Formula & Case & Functional & Remark & Zinc-67 quadrupolar coupling C_Q [MHz] & Quadrupolar asymmetry parameter η_Q \\
\hline
a-InGaZnO₄ & Zn atom (neighbours O at 2.00, 2.01, 2.03, 2.03 and 2.17 Å; nearest metal In at 3.04 Å; 2.41 Å from the defect) at interstitial H (charge +1; as a hydroxyl; nearest metals Zn at 2.3 Å, Zn at 2.4 Å, Zn at 2.5 Å, In at 2.5 Å and In at 2.7 Å) & LAK on r2SCAN geometries & such values missed their lab check; a learned potential made the glass & 11.2 & 0.86 \\